Calculated properties

[DFT-r2SCAN] tetragonal BaCd₂Ge₂ [I4/mmm, no. 139]: per-atom electron population of the occupied Ge(4p) states = 3.8, occupied Ge 4p band centre relative to E_F = -2.86 eV
[DFT-r2SCAN] Rb3Sc(OH)6 [R-3c]: m_e* (DOS) = 0.53 m_e, electron effective density of states (Nc) at room temperature = 9.6e+18 per cm³, energy separation to the next conduction band = 1.35 eV, hole effective mass = 11 m_e, hole DOS mass m_dh = 16 m_e, VB effective density of states at room temperature = 1.7e+21 per cm³
[DFT-r2SCAN] tetragonal Ba₂RhN₂ [I4/mmm, no. 139]: (ρλ)_max (worst transport axis) = 48.8 ×10⁻¹⁶ Ω m², spin polarization of the current = 100 %
[DFT-r2SCAN] hexagonal Zr₆FeIn₂ [P-62m, no. 189]: largest sphere-integrated spin magnetic moment = 1.60 μ_B
[DFT-r2SCAN] tetragonal Fe₂Pd₃Cu [P4/mmm, no. 123]: small-sphere absorption in water over the 400–700 nm range = 15 μm²/μm³, small-sphere absorption in water over the 700–1350 nm range = 5.0 μm²/μm³
[DFT-r2SCAN] monoclinic holmium niobate [C2/c, no. 15]: hole effective mass m_h* at 24° from the (100) normal = 1.3 m_e, hole mass 24° off the c-axis = 2.3 m_e, m_h* along b = 7.5 m_e
[DFT-r2SCAN] monoclinic LaCuSeS [P2₁/c, no. 14]: bulk elastic modulus = 68 GPa
[DFT-r2SCAN] orthorhombic Sc₂Pd₅Sn [Pbam, no. 55]: per-atom electron population of the occupied Sc(3d) states = 1.7, occupied Sc 3d band centre relative to E_F = -3.32 eV, per-atom electron population of the occupied Pd(4d) states = 9.3, occupied Pd 4d band centre relative to E_F = -3.69 eV, per-atom electron population of the occupied Sn(5s) states = 1.4, occupied Sn 5s band centre relative to E_F = -8.50 eV
[DFT-r2SCAN] monoclinic ordered Cs₀.₅K₀.₅C₂N₃ [C2/c, no. 15]: E_f = -0.1 eV/atom
[DFT-r2SCAN] Sr2ScPt4Zn3 [P-4m2]: unscreened Drude ħω_p = 3.68 eV, minimum unscreened ħω_p over polarizations = 3.51 eV, lowest plasmon energy ħω_pl = 11.18 eV, plasmonic figure of merit −ε′/ε″ at 633 nm = 0.37, solar absorptivity of the opaque material = 42 %, luminous transmittance of a 10 nm thick film = 34 %
[r2SCAN+rVV10] tetragonal ordered Mg₀.₂₅Hg₀.₅Cd₀.₂₅Te [I-42m, no. 121]: conduction-band effective mass = 0.08 m_e
[r2SCAN+SOC] tetragonal NaZnVO₄ [I-4, no. 82]: valence-band spin splitting = 0.00 meV, CB spin splitting = 0.00 meV
[DFT-r2SCAN] tetragonal V₃Cr₂Ga [P4/mmm, no. 123]: average V Bader charge = 0.53 e, average Cr Bader charge = -0.39 e, average Ga Bader charge = -0.82 e
[DFT-r2SCAN] monoclinic FePd₈Cu₂ [C2/m, no. 12]: elastic modulus c11 = 270 GPa, elastic modulus c12 = 161 GPa, elastic modulus c13 = 109 GPa, elastic modulus c22 = 222 GPa, elastic modulus c23 = 156 GPa, elastic modulus c33 = 279 GPa
[r2SCAN+rVV10] triclinic C₁₁H₁₁CdNO₅ [P-1, no. 2]: average QTAIM atomic volume of N = 11.1 Å^3, average QTAIM atomic volume of H = 6.4 Å^3, average QTAIM atomic volume of Cd = 14.7 Å^3, average QTAIM atomic volume of C = 9.3 Å^3, average QTAIM atomic volume of O = 15.8 Å^3
[DFT-r2SCAN] cubic Fe₂TaGe [Fm-3m, no. 225]: shear modulus G = 99.9 GPa, Young's modulus = 256 GPa, Poisson ratio (ν) = 0.28, mass per unit volume = 11.6 g/cc, bulk modulus (K) = 194 GPa, A^U = 0.13